Computed values

HSE06-D3(BJ)//r2SCAN+rVV10 predicts that the reaction Ni(CO)4 → Ni(CO)3* + CO (neutral ligand's displacement) on hydroxylated α-cristobalite SiO2(101) with 4.9 single silanols per nm² (A = 1.63 nm² per surface cell) (remark: not checked against measurements) has an E_a (relative to the adsorbed state) of 1.08 eV, an E_TS relative to separated reactants of 0.56 eV, a reverse barrier from the adsorbed products of 0.06 eV and a maximum uphill energy along the full pathway through desorption, from any state to any later one of 1.20 eV.